Formula & Case & Theory & Remark & Quadrupole coupling C_Q of ¹⁷O [MHz] \\
\hline
amorphous InGaZnO4 & O atom (bonded to 2 In and 1 Ga; 3.69 Å from the defect) at interstitial H (charge +1; as a hydroxyl; nearest metals Ga at 2.5 Å, Zn at 2.5 Å, Zn at 2.7 Å, Ga at 2.7 Å and Ga at 2.8 Å) & HSE06 on r2SCAN geometries & such values missed their lab check; a learned potential made the glass; includes a lasting rearrangement of the glass & 4.22 \\